Computed values

HSE06 predicts that Ba2CoIr3As4 (C222) has a V/N of 21.0 Å³/atom.
HSE06 gives the sodium scandium bismuth oxide NaSc₂BiO₆ (R3) (P = 4 GPa) a lowest zone-center optical phonon frequency (negative if imaginary) of 155.7 cm⁻¹.
PBEsol predicts that W2RuCu (Cmmm) (remark: without LO-TO splitting) has a highest phonon wavenumber at q = 0 (without LO–TO splitting) of 241 cm⁻¹.
PBEsol predicts that intermetallic Ti₂LiAl₃ (Cmmm) has an average DOS within approximately ±0.2 eV of the Fermi level of 0.510 states/eV per atom, a VRH shear modulus G of 63.52 GPa, a Young's modulus (Voigt–Reuss–Hill average) of 155.2 GPa, a Drude plasma energy ħω_p averaged over directions of 3.641 eV, a bulk resistivity × MFP, directional mean of 15.88 10⁻¹⁶ Ω m² and a ν (Hill average) of 0.222.
N12 predicts that CsB₂NbO₆ (R-3m) has a VRH shear modulus G of 31.37 GPa, a Young's modulus (Voigt–Reuss–Hill average) of 79.98 GPa, a ν (Hill average) of 0.275, a polycrystalline longitudinal sound velocity of 5.029 km s⁻¹ and an aggregate shear-wave velocity VS of 2.803 km s⁻¹.
B1WC gives SiWO₅ (C2/c) a V/N of 12.7 Å³/atom.
PBEsol+SOC gives intermetallic Ti₄Co₃Cu (Pmmm) ([100]–[010] shear strain: +4.5%) (remark: doubtful: the result may owe much to the strain of another method's geometry) a magnetization M of 0.17 μ_B/atom.
r²SCAN predicts that TaRu (Pnma) has a heat of formation of -0.29 eV atom⁻¹.
HSE06+D3(BJ) gives VNO₂F₆ (Cmmm) (P = 3 GPa) a lowest zone-center optical phonon frequency (negative if imaginary) of 15.25 cm⁻¹.
HSE12 predicts that Cs₂Ba₂AsSb (P4mm) (P = 2 GPa) has a theoretical energy gap of 1.96 eV.
HSE06 predicts that scheelite-type LaAsO₄ has a theoretical energy gap of 6.35 eV.
PBEsol gives the niobium sulfide NbS (P-6m2) (+2% (10-10) biaxial strain, out-of-plane dimension fixed) an average DOS within approximately ±0.2 eV of the Fermi level of 0.644 states/eV per atom, an average electron speed at the Fermi level of 5.583 10⁵ m/s, a ΔE vs. the undeformed cell of 16.63 meV atom⁻¹ and a mean biaxial stress (tension positive) of 8.821 GPa.